DFT results

Formula  Symmetry  Case  Functional  Average DOS within approximately ±0.2 eV of the Fermi level [states/eV per atom]
Y2Ni2Zn  Immm  +0.75% shear strain between [100] and [010]  SCAN+rVV10  0.622